Crystal  Theory  Remark  Migration barrier of the W vacancy (along [1-12]) [eV]  Migration barrier of the W vacancy (along [1-1-1]) [eV]  Migration barrier of the W self-interstitial (along [1-12]) [eV]  Migration barrier of the W self-interstitial (along [1-1-1]) [eV]
W self-diffusion along the Σ3 (110) twist grain boundary in bcc W  RPBE  the same calculation in r2SCAN missed its lab check  1.41  1.23  0.18  0.18